Simulation summary

| crystal | system | functional | remark | ΔH_rxn(298 K) [eV] |
|---|---|---|---|---|
| reaction Ru(acac)2(CO)2(g) + 6 H2O(g) → Ru(s) + 12 CO(g) + 13 H2(g) | acac: acetylacetonate | ωB97M-V with measured sublimation enthalpies | this method missed its lab check | 12.82 |
| the reaction Mo((CH3)3CN)2(N(CH3)2)2(g) → Mo(s) + (CH3)3CNH2(g) + CH3C(CH2)CH3(g) + 2 CH3NCH2(g) + 1/2 H2(g) + 1/2 N2(g) | - | ωB97M-V with measured sublimation enthalpies | this method missed its lab check | 0.44 |
| the reaction Rh(Me-amd)(CO)2(g) + 3 O2(g) → Rh(s) + 4 CO2(g) + 2 HCN(g) + 7/2 H2(g) | Me-amd: N,N'-dimethylacetamidinate | ωB97M(2) with measured sublimation enthalpies | the same calculation in ωB97M-V missed its lab check | -10.75 |